Simulation summary

formula, symmetry, functional, mean distance from the In site to its 6 nearest neighbours [Å]
monoclinic In2SiGeO7, Cm, r2SCAN, 2.181